First-principles data

We ran r2SCAN+rVV10 shifted to the HSE06 gap on In2(C2O4)3·6H2O [#14] and found that its onset of direct absorption at 1 per μm is 5.56 eV, its calculated onset above band gap is 0.08 eV, its onset of direct absorption at 10 per μm is 6.65 eV, its direct absorption at 589 nm is 0.00 per μm and its efficiency of an ideal solar cell 0.5 μm thick by direct absorption is 0.0 %. We ran r²SCAN on Al2 Ti1 V6 [#12] and found that its formation energy is -0.17 eV/atom. We ran r²SCAN on Co6 Ga1 Y12 [#204] and found that its net magnetic moment is 0.06 μB/atom. When Cu3 La1 O12 Ti4 [#204] is calculated with r2SCAN+U, the formation energy is -2.67 eV/atom.